Within transition-state theory on rev-vdW-DF2//r²SCAN+rVV10, the reaction HfCl4 → HfCl3* + Cl* at a full inhibitor layer of benzenethiol (bound by PhSH → C6H5* + S* + ½ H2; 1.9 per nm²) on pristine Ru(0001) (1.57 nm² cell, gas at 10 Pa) (remark: not checked against measurements; a higher saddle may lie on the way; from a constrained structure, not a true saddle; the inhibitors move aside, over an unknown barrier; with estimated vibrations) is found to have a Arrhenius activation energy of the reaction from the adsorbed state (250 °C) of 0.55 eV, a log10 of the rate constant of the reaction from the adsorbed state in s⁻¹ (250 °C) of 7.8, a log10 of the reverse rate constant in s⁻¹ (250 °C) of 7.2 and a log10 of the forward rate per site in s⁻¹, ignoring the reverse reaction (250 °C) of -2.1. The reaction Ru(chd)(CO)3 → Ru(chd)(CO)2* + CO (Ru(chd)(CO)3 = tricarbonyl(1,3-cyclohexadiene)ruthenium) at a full inhibitor layer of trimethoxy(propyl)silane (bound by Si(nPr)(OMe)3 + H* → SiC5H13O2* + CH4O; 2.8 per nm²), less one molecule per cell, on amorphous SiO2 with 4.1 OH per nm² (1.45 nm² cell, gas at 10 Pa) was studied in transition-state theory on HSE06-D3(BJ)//r²SCAN+rVV10 (remark: not checked against measurements; an unconfirmed saddle; one patch of a glass that a learned potential made; the slab has a lower form; with estimated vibrations), where its Arrhenius activation energy of the reaction from the adsorbed state (250 °C) equals 1.71 eV, its log10 of the rate constant of the reaction from the adsorbed state in s⁻¹ (250 °C) equals -3.9, its log10 of the reverse rate constant in s⁻¹ (250 °C) equals 10.1 and its log10 of the reaction probability per collision (250 °C) equals -15.7. The reaction OH* + pyrrole → NC4H4* + H2O on amorphous Al2O3 film surface with an areal OH density of 7.2/nm² (1.11 nm² cell, gas at 10 Pa) was studied in transition-state theory on optB88-vdW//r²SCAN+rVV10 (remark: r2SCAN+rVV10 missed its lab check on sticking probabilities; includes a surface proton's move; one patch of a glass that a learned potential made; other bonds change too; the slab has a lower form), where its Arrhenius activation energy of the reaction from the adsorbed state (250 °C) equals 1.01 eV and its log10 of the rate constant of the reaction from the adsorbed state in s⁻¹ (250 °C) equals 1.8. The reaction O-H* + butanal → O-(butanal·H)* on Mo native oxide, modeled as a-MoO3 with 4.1 OH/nm² (1.46 nm² cell, gas at 10 Pa) was studied in transition-state theory on r²SCAN+rVV10 (remark: this method missed its lab check on sticking probabilities; an upper limit; from a constrained structure, not a true saddle; one patch of a glass that a learned potential made; with estimated vibrations), where its Arrhenius activation energy of the reaction from the adsorbed state (250 °C) equals 0.54 eV, its log10 of the prefactor of the reaction from the adsorbed state in s⁻¹ (250 °C) equals 11.8, its log10 of the rate constant of the reaction from the adsorbed state in s⁻¹ (250 °C) equals 6.6, its log10 of the reverse rate constant in s⁻¹ (250 °C) equals 6.9 and its log10 of the forward rate per site in s⁻¹, ignoring the reverse reaction (250 °C) equals 2.5.